compound; symmetry; system; functional; remark; result
La6TaO12; R-3; -; DFT-r2SCAN; -; "largest site-resolved magnetic moment 0.15 μ_B; net magnetization 0.04 T; Fermi-level spin polarization magnitude 99 %; FM stabilisation energy against the most favourable competing order 11 meV per magnetic atom"
LiSiB6; Imma, No. 74; -; DFT-r2SCAN; -; compression modulus 161 GPa
Ni4V3; I4/mmm, No. 139; -; DFT-r2SCAN; -; heat of formation -0.16 eV/atom
In2Hf5B8; P-6m2, No. 187; -; DFT-PBEsol; -; atomic volume 12.3 Å³/atom
Ta3AgBa4O12; R-3m, No. 166; -; DFT-HSE06; -; computed SOC-corrected band gap 3.36 eV
(112) WCaO4 surface; I41/a, No. 88; -; DFT-r2SCAN; -; surface energy σ 0.67 J/m2
BiLa3N; Cmcm, No. 63; -; r2SCAN+rVV10; -; heat of formation -1.15 eV/atom
Sr5Ba4B6N12; P-43m, No. 215; -; DFT-r2SCAN; -; magnetic moment per atom 0.00 μB/atom
TlBiGeTe3; P-3m1; -; r2SCAN+rVV10; -; atomic volume 32.0 Å³/atom
ZnTlCsB2O5; P1, No. 1; -; DFT-r2SCAN; -; heat of formation -2.06 eV/atom
ordered Hg0.5Cd0.5Te; I-42d, No. 122; neutral vacancy on the Hg sublattice; r2SCAN+rVV10; -; net moment change per monovacancy (ΔM_vac) 0.00 μ_B
Sm3Si6N11; P4bm, No. 100; -; DFT-HSE06; 4f levels left out; computed smallest valence-to-conduction band separation at the same k-point 4.20 eV